Computed values

Within optB86b-vdW, CsLaAc4Bi4S2 in P-3m1, No. 164 is found to have a net magnetization of 0.00 Bohr magnetons per atom.